Compound	Space group	Method	Cohesive energy [eV per atom]
tetragonal SrC2	I4/mmm	r2SCAN+rVV10	5.93
FeSi2	Cmce	r2SCAN	4.95